DFT results

Task: estimate the MACE-MPA-0 (machine-learned potential) result for 2H-AlP ((0001) biaxial strain, ε = +1%).
Answer: energy relative to the unstrained cell 2.457 meV/atom and mean in-plane stress, positive in tension 1.869 GPa

Task: estimate the DFT (PBEsol) result for LaPt2GeSi [Pmm2] (+3% biaxial strain in the (100) plane).
Answer: lattice constant a 4.197 Å, lattice constant b 4.453 Å, lattice constant c 10.21 Å, density 10.96 g/cm³, mean distance to the nearest neighbour 2.637 Å and shortest distance from Si to its first shell of neighbours 2.455 Å